Calculated properties

Compound  Theory  Remark  Result
non-crystalline Co–P (86 at.% Co and 14 at.% P)  DFT-r2SCAN  a learned potential made the glass  density 8.361 g/cm^3; mean coordination number ⟨r⟩ 12.335; average nearest-neighbor bond length 2.493 angstrom; energy of formation -0.036 eV atom⁻¹
Ta0.16Zr0.15La0.05Te0.64Ox glass  r²SCAN+rVV10  a learned potential made the glass  density 5.85 g/cm^3
Al-La-O-N glass (cation ratio Al:La = 54:46, N/(N+O) = 0.05)  r²SCAN+rVV10  a learned potential made the glass  density 4.77 g/cm^3
non-crystalline Fe–B–P (88 at.% Fe, 6 at.% B and 6 at.% P)  DFT-r2SCAN  a learned potential made the glass  density 7.361 g/cm^3; mean coordination number ⟨r⟩ 12.44; average nearest-neighbor bond length 2.555 angstrom; energy of formation 0.040 eV atom⁻¹
Ta0.33Nb0.3Ti0.25Ga0.12Ox glass  r²SCAN+rVV10  a learned potential made the glass  density 5.36 g/cm^3
Ge–Si–As–Se glass (38 at.% Ge, 10 at.% Si, 10 at.% As and 42 at.% Se)  a learned potential  -  density 4.368 g/cm^3; atomic number density ρ_0 37.016 atoms/nm³; average coordination 3.072
PbTeOx glass (Pb:Te = 14:86)  r²SCAN+rVV10  a learned potential made the glass  density 5.977 g/cm^3; Young's modulus 40.496 GPa; avg. CN of cations 4.362; average nearest-neighbor bond length 2.102 angstrom; energy of formation -1.122 eV atom⁻¹
indium aluminum oxide glass (Al/(In+Al) = 0.39)  r²SCAN+rVV10  a learned potential made the glass  density 5.58 g/cm^3
amorphous Ta54Zr39La7 oxide  r²SCAN+rVV10  a learned potential made the glass  density 6.921 g/cm^3; Young's modulus 107.271 GPa; avg. CN of cations 6.109; average nearest-neighbor bond length 2.082 angstrom; energy of formation -3.316 eV atom⁻¹
Si-Y-La-O-N glass (cation ratio Si:Y:La = 79:16:5, N/(N+O) = 0.1)  a learned potential  -  density 3.013 g/cm^3; atomic number density ρ_0 70.773 atoms/nm³; cation coordination number (average) 4.482
non-crystalline W–Ni–Nb–Mo (62 at.% W, 14 at.% Ni, 13 at.% Nb and 11 at.% Mo)  DFT-r2SCAN  a learned potential made the glass  density 15.222 g/cm^3; mean coordination number ⟨r⟩ 12.731; average nearest-neighbor bond length 2.850 angstrom; energy of formation 0.298 eV atom⁻¹
amorphous Ta50Nb35La15 oxide  r²SCAN+rVV10  a learned potential made the glass  density 6.29 g/cm^3
indium tin gallium oxide glass (In0.54Sn0.32Ga0.14O1.66)  r²SCAN+rVV10  a learned potential made the glass  density 6.63 g/cm^3
Ge–Te–Se glass (20 at.% Ge, 58 at.% Te and 22 at.% Se)  r²SCAN+rVV10  a learned potential made the glass  density 5.17 g/cm^3
Ge–Te glass (23 at.% Ge and 77 at.% Te)  a learned potential  -  density 5.360 g/cm^3; atomic number density ρ_0 28.078 atoms/nm³; average coordination 2.638
Si-Al-O-N glass (cation ratio Si:Al = 78:22, N/(N+O) = 0.68)  r²SCAN+rVV10  a learned potential made the glass  density 2.93 g/cm^3
Si-Y-Sc-O-N glass (cation ratio Si:Y:Sc = 82:13:5, N/(N+O) = 0.38)  a learned potential  -  density 3.053 g/cm^3; atomic number density ρ_0 78.128 atoms/nm³; cation coordination number (average) 4.388
Ge–As–Se glass (23 at.% Ge, 9 at.% As and 68 at.% Se)  r²SCAN+rVV10  a learned potential made the glass  density 4.17 g/cm^3
Ag–Ge–Si–S glass (20 at.% Ag, 19 at.% Ge, 11 at.% Si and 50 at.% S)  r²SCAN+rVV10  a learned potential made the glass  density 4.13 g/cm^3
amorphous Si81Sc11Y8 oxide  a learned potential  -  density 2.516 g/cm^3; atomic number density ρ_0 67.412 atoms/nm³; cation coordination number (average) 4.298
SiCaOx glass (Si:Ca = 76:24)  r²SCAN+rVV10  a learned potential made the glass  density 2.572 g/cm^3; Young's modulus 71.892 GPa; avg. CN of cations 4.491; average nearest-neighbor bond length 1.873 angstrom; energy of formation -3.072 eV atom⁻¹
amorphous Ge8Se52Te40  r²SCAN+rVV10  a learned potential made the glass  density 4.92 g/cm^3
amorphous Zr74Mo26  DFT-r2SCAN  a learned potential made the glass  density 7.235 g/cm^3; mean coordination number ⟨r⟩ 12.563; average nearest-neighbor bond length 3.129 angstrom; energy of formation 0.134 eV atom⁻¹
amorphous Al34Ta34Hf32 oxide  r²SCAN+rVV10  a learned potential made the glass  density 7.137 g/cm^3; Young's modulus 126.095 GPa; avg. CN of cations 5.528; average nearest-neighbor bond length 1.977 angstrom; energy of formation -3.302 eV atom⁻¹
Ge–Te–S glass (17 at.% Ge, 33 at.% Te and 50 at.% S)  r²SCAN+rVV10  a learned potential made the glass  density 3.85 g/cm^3
Ge–As–Te–S glass (5 at.% Ge, 40 at.% As, 49 at.% Te and 6 at.% S)  a learned potential  -  density 5.117 g/cm^3; atomic number density ρ_0 31.442 atoms/nm³; average coordination 2.595
Ge–Te glass (27 at.% Ge and 73 at.% Te)  r²SCAN+rVV10  a learned potential made the glass  density 5.37 g/cm^3
Ta0.53Ti0.47Ox glass  r²SCAN+rVV10  a learned potential made the glass  density 6.086 g/cm^3; Young's modulus 95.995 GPa; avg. CN of cations 5.580; average nearest-neighbor bond length 1.942 angstrom; energy of formation -3.132 eV atom⁻¹
As–Te–Se glass (5 at.% As, 50 at.% Te and 45 at.% Se)  r²SCAN+rVV10  a learned potential made the glass  density 5.17 g/cm^3
Ge–Sb–Se glass (37 at.% Ge, 19 at.% Sb and 44 at.% Se)  r²SCAN+rVV10  a learned potential made the glass  density 5.020 g/cm^3; Young's modulus 29.667 GPa; mean coordination number ⟨r⟩ 2.970; average nearest-neighbor bond length 2.542 angstrom; energy of formation -0.085 eV atom⁻¹
Sb–S glass (44 at.% Sb and 56 at.% S)  r²SCAN+rVV10  a learned potential made the glass  density 4.20 g/cm^3
Ta0.38Ga0.26Ti0.22Si0.14Ox glass  r²SCAN+rVV10  a learned potential made the glass  density 5.51 g/cm^3